r²SCAN+rVV10 run on bilayer of α-In2Se3-type Al2Se3 (fourfold side up) on α-In2Se3-type Al2Se3 (fourfold side down) with its upper layer shifted 7/12 of the cell's long diagonal from AbBcA AbCcA stacking, sites lettered from the bottom, anions in capitals, AbBcA BcAaB is at 1/3 (remark: not checked against measurements) finished: relative energy with respect to AbBcA BcAaB stacking = 12.51 meV per unit cell, vertical distance between the nearest atomic planes of adjacent layers = 3.431 Å